Calculated properties

| crystal | symmetry | method | static εr |
|---|---|---|---|
| La3InS6 | Pnn2 | r2SCAN meta-GGA | 19.4 |